Computed values

We ran r²SCAN on Ce2CuPtIn in Pmc21 and found that its mean bond length at the Cu site for 9-fold coordination is 2.959 angstrom.